Computed values

Mn2IrAl (space group F-43m); LDA; theoretical VBM–CBM gap 0.00 eV
SnGeSSe3 (space group Cm); vdW-DF2 (remark: doubtful: the gap is so narrow that the bands may be crossed or inverted); theoretical VBM–CBM gap 0.05 eV
LuScCl4Br2 (space group C2); optB88-vdW; theoretical VBM–CBM gap 3.20 eV
CeRu2P2 (space group I4/mmm), (100) face, 8.0 Å film; HSE06; theoretical VBM–CBM gap 0.00 eV
GaAlSb2 (space group I-42d), (110) face, 13.0 Å film; r²SCAN; theoretical VBM–CBM gap 0.89 eV
YSc2N3 (space group P4/nmm), (100) surface, 6.5 Å film; HSE06; theoretical VBM–CBM gap 1.76 eV
Ru2ZnAl3 (space group P4/mmm), (101) surface, 8.7 Å film; HSE06; theoretical VBM–CBM gap 0.00 eV
TaW3Mo4 (space group Immm), (010) face, 11.2 Å film; HSE06; theoretical VBM–CBM gap 0.00 eV